Computed values

crystal  case  functional  remark  electron binding energy of occupied level 1, numbered downward from the highest with degenerate levels taken together [eV]  electron binding energy of occupied level 2, numbered downward from the highest with degenerate levels taken together [eV]  electron binding energy of occupied level 3, numbered downward from the highest with degenerate levels taken together [eV]  electron binding energy of occupied level 4, numbered downward from the highest with degenerate levels taken together [eV]  electron binding energy of occupied level 5, numbered downward from the highest with degenerate levels taken together [eV]  electron binding energy of occupied level 6, numbered downward from the highest with degenerate levels taken together [eV]
gaseous RuCp  name: (cyclopentadienyl)ruthenium  G0W0@ωB97X-D3(BJ)//ωB97X-D3(BJ)  not checked against measurements  5.6  6.7  7.1  7.3  7.6  9.2
gaseous Hf(OMe)4(NHMe2)  name: (dimethylamine)tetramethoxohafnium  G0W0@ωB97X-D3(BJ)//ωB97X-D3(BJ)  not checked against measurements  9.5  10.2  10.6  10.9  13.5  14.3
gaseous ZrMeF  name: fluoro(methyl)zirconium  G0W0@ωB97X-D3(BJ)//ωB97X-D3(BJ)  not checked against measurements; a ground state's spin is unsure  6.9  7.0  9.8  13.7  13.7  14.4
gaseous Zr(tBu)Cl3  name: (tert-butyl)trichlorozirconium  G0W0@ωB97X-D3(BJ)//ωB97X-D3(BJ)  not checked against measurements  9.1  11.7  11.9  12.3  12.4  13.1